Crystal & Space group & Case & Method & Remark & net spin magnetic moment ms at defect charge +1 [μ_B] \\
\hline
ordered Hf0.5Zr0.5O2 & Pc, monoclinic & magnesium-on-hafnium substitution, ordered alloy phase & HSE06 hybrid DFT & the host may rearrange around Mg_Hf(+1); a lower state of Mg_Hf(+1) may be missing & 1 \\
m-HfO2 & - & barium-silicon pair (Ba_Hf–Si_Hf) & HSE06 hybrid DFT & the host may rearrange around Ba_Hf–Si_Hf(+1); a lower state of Ba_Hf–Si_Hf(+1) may be missing & 1 \\